Simulation summary

PBEsol on r2SCAN geometries gives W interstitial in a-Si3N4 (in the 0 charge state, mean over the most stable site of each cell) (remark: not checked against measurements; a learned potential made the glass; the guest binds to a flaw of the glass in some cells; the glass settled further in some cells) an insertion energy relative to bulk W of 3.08 eV and an incorporation energy relative to an isolated W atom of -6.07 eV.